First-principles data

When EuZnSi (P6$_3$/mmc) is calculated with MACE-MPA-0 (machine-learned potential), the formation energy is -0.50 eV/atom. We ran r²SCAN on Ni$_2$AuGa (P4/mmm) (remark: without LO-TO splitting) and found that its ω$_{max}$(Γ) is 238 cm-1. When Zr4RhCu (Cmmm) is calculated with HSE06, the mean atomic volume is 19.2 Å³ per atom. When SrMgSn3 (I-4m2) is calculated with HSE12, the mean atomic volume is 29.8 Å³ per atom. When YNbO$_4$ (yttrium niobate) (F-43m) is calculated with SevenNet-0+D3(BJ) (machine-learned potential), the arithmetic mean of the Voigt and Reuss shear moduli is 6.08 GPa, the isotropic Young's modulus in the Voigt–Reuss–Hill (VRH) scheme is 17.58 GPa, the C11 is 59.39 GPa, the C12 is 51.25 GPa, the C44 is 7.95 GPa and the Hill-averaged Poisson ratio is 0.446. We ran HSE06 on La$_2$PtCuC (P4/mmm) and found that its mean atomic volume is 22.3 Å³ per atom. Measurements on SrO (rock salt, Fm-3m) find a formation enthalpy of -141 kcal/mol, or -3.06 eV/atom. When SrO (strontium oxide) (P6$_3$/mmc) (relaxed from P63/mmc) is calculated with r2SCAN+D3(BJ), the formation energy is -2.95 eV/atom. When Mg$_4$As$_2$O (I4/mmm) is calculated with LDA, the formation energy is -1.28 eV/atom. We ran r²SCAN on Cd$_4$ZnSeTe$_4$ (I-4m2) (-2.25% biaxial strain parallel to (001)) (remark: without LO-TO splitting) and found that its ω$_{max}$(Γ) is 190 cm-1. We ran AM05 on CuAl (P4$_2$/mmc) (remark: doubtful) and found that its electronic DOS in a window of about ±0.2 eV centered on the Fermi energy is 0.254 states/eV per atom. When TiVSn$_2$O$_8$ (Immm) is calculated with PBEsol (remark: without LO-TO splitting), the ω$_{max}$(Γ) is 761 cm-1. We ran r²SCAN on In5Al2As4Bi3 (R3m) (on the lattice of In5Al2As4Sb3) and found that its calculated band gap is 0.00 eV.